First-principles data

| compound | space group | functional | average volume per atom [Å³ per atom] |
|---|---|---|---|
| GdRhZn4 | P-6m2 | r2SCAN+rVV10 | 16.5 |